* Ga3AlPAs3 in Pmm2: PBEsol energy of formation -0.37 eV per atom
* Ca3N2 in P-3m1: HSE06 calculated band gap 2.74 eV [measured: Ca3N2 (α, anti-bixbyite, Ia-3): band gap 1.55 eV]
* 4H-SiC in P63mc: PBEsol on HSE06 bands with spin–orbit coupling hole mobility at 300 K (in the basal plane) 129.2 cm²/(V s), hole mobility at 300 K (along c) 124.2 cm²/(V s), hole mobility at 300 K (in the strained plane, on average) 126.7 cm²/(V s), hole mobility at 300 K (normal to the strained plane) 129.2 cm²/(V s) [measured: hole mobility 120 cm²/(V s) (4H, in the basal plane, 298 K), hole mobility 115 cm²/(V s) (4H, along c, 298 K, light doping, 1e14 cm-3), hole mobility 120 cm²/(V s) (4H, 300 K, maximum)]
* Zn2Si in Fm-3m: PET-MAD-S 1.6 (machine-learned potential) longitudinal speed of sound in a polycrystal 4.529 km/s, transverse speed of sound in a polycrystal 2.207 km/s, elastic Debye temperature 287.8 K
* Ba2Ca2Au4As3P in Cm: r2SCAN shortest distance from Ca to its first shell of neighbours 3.097 Å, longest distance from Ca to its first shell of neighbours 3.273 Å
* MnP-type PtSi, (100) biaxial strain, ε = +1.5%: r2SCAN lowest optical phonon at the zone centre (negative if imaginary) -33.07 cm⁻¹
* Sc3ZnN in Pm-3m: HSE06 volume 16.9 Å³ per atom
* MgCrO4 in I41/amd: PET-MAD-S 1.6 (machine-learned potential) lowest optical phonon at the zone centre (negative if imaginary) 76.36 cm⁻¹